{"compound": "Mo diffusion along the coincidence interface of Cu(111) with β-Si3N4(0001)", "system": "matched at 9:1 surface cells, rotated by 0°, Si3N4 strained by -0.3% and -0.3%", "method": "r²SCAN", "remark": "this method missed its lab check; an idealized interface", "energy of Mo in the substitutional position above its ground-state configuration there [eV]": 0.00, "substitutional molybdenum–copper vacancy pair energy relative to the most stable molybdenum state there [eV]": 0.51, "energy difference between the Mo interstitial or interstitialcy and the most stable state of Mo there [eV]": 0.40}
{"compound": "Mo diffusion in the Σ9 symmetric tilt grain boundary of fcc Rh with (221) boundary plane and [1-10] tilt axis", "method": "RPBE", "remark": "the same calculation in r2SCAN missed its lab check", "energy of Mo in the substitutional position above its ground-state configuration there [eV]": 0.00, "substitutional molybdenum–rhodium vacancy pair energy relative to the most stable molybdenum state there [eV]": 1.33, "energy difference between the Mo interstitial or interstitialcy and the most stable state of Mo there [eV]": 1.90}